Compound	Space group	Method	Volume [Å³/atom]
Hf3C2P	P-3m1	hybrid DFT (HSE06)	14.2